First-principles data

As substituting for Si at the metastable form of the coincidence interface of Si-terminated NiSi2(111) with N-terminated TiN(111), one solute atom per 0.88 nm², matched at 7:12 surface cells, rotated by 10.9°, TiN strained by -2.8% and -2.8%; r2SCAN (remark: not checked against measurements; an idealized interface, with no sites tried inside the TiN; the clean interface may be only metastable); segregation energy at the most stable site, relative to a substitutional site in bulk NiSi₂ (negative = favorable segregation): -0.44 eV